Simulation summary

substitutional Mg at the Co site of the coincident-site heterointerface between Si-terminated CoSi2(111) and a two-layer graphene stack, interfacial area of 1.10 nm² per solute, 3:7 surface-cell matching, rotated 10.9°, strains of 0.1% and 0.1% applied to the graphene; r2SCAN+rVV10 (remark: not checked against measurements; an idealized interface, with no sites tried inside the graphene); free-surface segregation energy from its most stable form, off the lattice sites beside an empty Co site, in bulk CoSi2 (negative if bound) (solute on the CoSi2 fracture surface): -2.84 eV
In-Ga-Zn oxide (amorphous, 1:4:1 metal atomic ratio), O atom (bonded to 1 In and 3 Ga; 3.03 Å from the defect) at an O vacancy holding one H (charge +1; as H on metal; the missing O was bonded to 1 In and 2 Ga; nearest metals Ga at 2.1 Å, In at 2.5 Å, Ga at 2.6 Å, Ga at 3.2 Å and Ga at 3.4 Å); LAK on r2SCAN geometries (remark: such values missed their lab check; a learned potential made the glass); ¹⁷O NMR quadrupolar coupling parameter C_Q: 2.42 MHz
decomposition of adsorbed HI to H and I adatoms on Si-terminated tetragonal-phase WSi2(112) already carrying 14.5 O adatoms per square nanometer, lateral cell area: 1.24 nm²; harmonic transition-state theory on RPBE//rev-vdW-DF2 (remark: the surface itself rearranges; the layer rearranges into a lower form than its reference; the layer has a lower arrangement that the search missed; the barrier may be too high, as the path starts above the reactants' lowest state; the layer rearranges into a higher form than its reference, and a lower one may exist; may include a further rebuilding of the surface); log10 kb (s⁻¹ per site, unit coverages) at 300 °C: -11.3
amorphous silicon oxycarbide with 9% C and no H (modelled as Si42C10O64), reaction Si-C + HCl → Si-Cl + H-C of one molecule with one Si-C bond, at one 1.88 Å bond picked for a low transition state, with the attacked Si bonded to 2 O and 2 C, and the leaving C to 4 Si at angles of 87°, 109° and 139° to the bond; rev-vdW-DF2 on r2SCAN+rVV10 geometries (remark: not checked against measurements; the glass is a bond-switching model); energy of the pre-reaction complex relative to the gas-phase molecule and the bare glass: -0.41 eV
the reaction SiHCH3* → SiCH3* + H* on Si/Ti-terminated Ti5Si3(0001); RPBE//rev-vdW-DF2 (remark: the program warned about an electronic state; the barrier may be too low, as DFT didn't follow the whole path); transition-state energy relative to the adsorbed reactant: 0.20 eV
rhodium aluminide (#221), vacancy-mediated migration of magnesium, Al-site substitutional–vacancy pair, vacancy also on the Al site; optB86b-vdW on r2SCAN geometries (remark: not checked against measurements; activation energies built on it missed their lab check); activation energy for migration in three dimensions: 2.03 eV; highest transition-state energy among the impurity hops, referenced to the ground-state impurity–vacancy complex: 2.03 eV
Pca2₁ HfO2 with 6.25% In on cation sites, compensated by vacancies on 1.56% of O sites, film orientation (111), biaxial strain -2%, one Hf30In2O63 SQS, switching path: uniform, via tetragonal; PBEsol (remark: not checked against measurements; the tetragonal structure is distorted); ferroelectric switching barrier: 45.1 meV per formula unit; energy difference between the reversed and initial states at fixed dopant positions: 5.2 meV per formula unit; Ps along c (ΔP/2): 53.3 μC/cm²
ScF3(100) at its fivefold site, reaction Sc(THF)* + 3 F* → Sc vacancy + ScF3(THF)(g) at a top Sc atom (originally bonded to 5 F), A = 1.62 nm² per surface cell; ωB97M-V//r2SCAN+rVV10 (remark: not checked against measurements; includes a rearrangement of the surface; the vacancy's form may be peculiar to r2SCAN+rVV10); etch product desorption energy: 5.81 eV
zircon-type ZrSiO4, Al_{Si} defect, charge 0, spin 1/2, about Cs symmetry, nucleus: Zr with 8 O at 2.10 to 2.36 Å, 2.36 Å from the atom with the most spin; DD-PBE0 on HSE06 geometries (remark: a lower, rearranged state exists); ⁹¹Zr nuclear quadrupole coupling constant (NQCC): -22.3 MHz; local spin population from Voronoi analysis: -0.010 electrons
held-flat layered hexagonal Al0.75Sc0.25N with 6.25% O substituting on the anion sublattice and 2.08% charge-compensating vacancies on the cation sublattice, in-plane lattice fixed to that of wurtzite (0001) at +3% biaxial strain, one Al35Sc12N45O3 special quasirandom structure; r2SCAN+rVV10 (remark: not checked against measurements); a lattice parameter: 3.318 Å; unit-cell parameter c: 4.328 Å
Al-doped 180° (010) domain wall (Al on the Hf site) in the polar orthorhombic Pca2_1 phase of HfO2, tetragonal pattern kept, polar layers in register, -2% biaxial strain transverse to the polar axis, charge -1, defect at (0, 0, 0) (non-polar parent cell), 1 defect per 52 Å² of wall; HSE06 on r2SCAN+rVV10 geometries (remark: not checked against measurements; uncorrected for its images' field, which can attract the wall); absolute value of the defect energy difference between the two domains: 0.000 eV
the sublimation 1/2 Nb2(OiPr)8(OMe)2(s) → NbC13H31O5(g), molecular crystal, space group P-1, 1 formula unit per primitive cell, hypothetical packing copied from the Ta analogue; PBE0-D4//rev-vdW-DF2 (remark: the same calculation in rev-vdW-DF2 missed its lab check on differences between like compounds); static-lattice sublimation energy: 124.3 kJ/mol; latent heat of sublimation at 298 K: 120.4 kJ/mol
cuprite cuprous oxide, Cl_{O} defect, spin-polarized, total moment 1 μB at charge state 0 and 0 μB at charge state -1, not the lowest-energy structure but a metastable one at charge state -1; DD-r2SCAN (remark: it has rearranged away from the named sites; one charge is never the lowest (negative U)); mass-weighted structural difference ΔQ = (Σ mi ΔR_i²)^½ between charge states 0 and -1: 5.03 amu^½ Å; peak atomic displacement for the 0/-1 charge-state pair: 0.49 Å
In-Ga-Zn oxide (amorphous, 3:1:1 metal atomic ratio), hydroxyl's O at interstitial H (charge -1; with two electrons trapped on metals); LAK ΔSCF on r2SCAN geometries (remark: a learned potential made the glass; without the cell's charged background, about 0.2 eV higher per unit of positive charge; most sites may ionize in a larger cell; some sites aren't minima in HSE06; most sites include a lasting rearrangement of the glass; most sites are probably less stable than at charge +1); O 1s core-level shift (CLS) averaged over 33 sites and referenced to the mean O binding energy in the defect-free film: 1.22 eV; O 1s core-level binding energy shift relative to the O average in the defect-free film (minimum over 33 sites): 0.30 eV; XPS binding-energy shift of O 1s from the oxygen average in the defect-free film (highest value among 33 sites): 2.41 eV; ΔEB(O 1s) relative to the O average in the defect-free film (mean of the 9 sites coordinated to 2 In): 1.00 eV; site-averaged oxygen 1s core-electron binding energy shift (ΔCEBE) for the 10 sites bonded to 2 indium and 1 zinc atoms, relative to the oxygen mean in the defect-free film: 1.02 eV; site-averaged oxygen 1s core-electron binding energy shift (ΔCEBE) for the 4 sites bonded to 1 indium and 2 zinc atoms, relative to the oxygen mean in the defect-free film: 1.41 eV
diffusion of the Cu vacancy along the Σ5 (310)[001] symmetric tilt grain boundary in θ-CuAl2; r2SCAN (remark: not checked against measurements); migration barrier along [001]: 1.08 eV; migration barrier along [1-30]: 1.98 eV; excess migration barrier over bulk for the easiest direction: 0.24 eV; migration barrier in the easiest direction minus the bulk's, plus the segregation energy: -0.01 eV
regular silicon-silicon bond near the interface of SiO2 on Si0.75Ge0.25(001) biaxially strained to match silicon, 1.5 Å into the Si0.75Ge0.25 from interface 1, total charge 0, reaction: Si-Si + H2 → Si-H + H-Si; HISS (remark: one path at one site in one model; not checked against measurements); energy of the reaction-path starting point relative to the neutral site and H2 at infinite separation: 1.24 eV; apparent reaction barrier measured from the isolated neutral site and gaseous H2: 2.48 eV; energy change from the isolated neutral site and gaseous H2 to the final state: 0.83 eV